Simulation summary

r2SCAN+rVV10 with HSE06 band edges predicts that the cubic ZnSe(110)/cubic CsPbCl3(110) heterojunction has a valence band step from the substrate to the film of 0.0658 eV and a conduction band step from the substrate to the film of 0.855 eV. r2SCAN+rVV10 with HSE06 band edges predicts that the hexagonal AlN(10-10)/orthorhombic ScAlN2(100) [wurtzite (11-20)] heterojunction has a valence band step from the substrate to the film of -2.15 eV and a conduction band step from the substrate to the film of -0.715 eV. r2SCAN+rVV10 with HSE06 band edges predicts that Fm-3m NaCl(100) on I4/mmm SrO2(001) has a valence band step from the substrate to the film of -1.25 eV and a conduction band step from the substrate to the film of 0.736 eV. r2SCAN+rVV10 with HSE06 band edges predicts that the perovskite NdGaO3(110)/monoclinic Nb2O5(100) heterojunction (remark: 4f levels left out) has a valence band step from the substrate to the film of -0.352 eV and a conduction band step from the substrate to the film of 1.22 eV.